Calculated properties

We ran r2SCAN+rVV10 on a tetragonal PbTiO3(001) film (space group P4mm) between two short-circuited RuO2-terminated SrRuO3(001) electrodes (17 cation planes thick, ending in PbO, cubic perovskite SrRuO3 strained to fit the film, abrupt single-domain model, with La in place of all the outermost cations at its top interface, polarized away from the top interface, reached by spontaneous reversal from the opposite polarity, at the interface that the polarization points away from) (remark: not checked against measurements; the film reconstructed here) and found that its interfacial O–Ru contact density (O in the film, Ru in the electrode) is 6.6 per nm², its minimum distance between O in the film and Ru in the electrode is 1.99 Å, its average contact length d_avg from oxygen in the film to ruthenium in the electrode is 1.99 Å, its interfacial La–O contact density (La in the film, O in the electrode) is 26.6 per nm², its minimum distance between La in the film and O in the electrode is 2.75 Å and its average contact length d_avg from lanthanum in the film to oxygen in the electrode is 2.75 Å.